LaO2 (Immm), (010) surface, 13.2 Å film
functional: PBEsol
calculated smallest direct gap: 3.010 eV

Ti2GeO6 (P42/mnm), (001) surface, 17.6 Å film
functional: PBEsol
calculated smallest direct gap: 1.317 eV

ReSeTe (F-43m)
functional: HSE06
calculated smallest direct gap: 1.136 eV

ZnCd<sub>4</sub>S<sub>5</sub>, film with its surfaces parallel to the (010) planes, ≈10-Å-thick layer, film plane {110} in the underlying cubic frame
functional: HSE06
calculated smallest direct gap: 2.721 eV

ZnRbP (P-6m2)
functional: r2SCAN+D3(BJ)
calculated smallest direct gap: 1.208 eV

CaOCl (C2/m), sheet, 1 layer
functional: r2SCAN+D3(BJ)-ATM
calculated smallest direct gap: 3.764 eV

AgRbH<sub>2</sub>Br<sub>4</sub>(0 1 0) surface (I222), 12.1 Å thick layer
functional: HISS
calculated smallest direct gap: 4.956 eV

TaMg<sub>2</sub>N<sub>3</sub>, film with its surfaces parallel to the (100) planes, thickness ≈ 10 Å, indexed as {11-20} in the underlying hexagonal cell, Cd substituted for the outermost Mg
functional: HISS
calculated smallest direct gap: 3.675 eV

RbFr<sub>2</sub>Sb (P6<sub>3</sub>/mmc)
functional: mBEEF
calculated smallest direct gap: 0.524 eV

Pb<sub>6</sub>STe<sub>5</sub>(10-10) surface (P-3m1), 3.9 Å thick layer
functional: optPBE-vdW
calculated smallest direct gap: 0.364 eV

PbAt<sub>2</sub> (R-3m), freestanding sheet, 3 ML
functional: HSE06
calculated smallest direct gap: 2.337 eV

Mg<sub>3</sub>BN<sub>3</sub>(1 1 0) surface (P4/mmm), 4.4 Å thick layer
functional: PBEsol
calculated smallest direct gap: 1.333 eV

AlBN2 (P-4m2), (100) surface, 9.8 Å film
functional: HSE06
calculated smallest direct gap: 3.741 eV

Li<sub>5</sub>NBr<sub>2</sub>(0 1 0) surface (Immm), 12.0 Å thick layer
functional: HSE06
calculated smallest direct gap: 2.256 eV

InSc<sub>3</sub>N<sub>4</sub>(0 0 1) surface (Pmmn), 12.7 Å thick layer
functional: r2SCAN+D3(BJ)-ATM+SOC
calculated smallest direct gap: 0.216 eV

In2HfCl2Br4 (C2/m)
functional: HISS
calculated smallest direct gap: 4.053 eV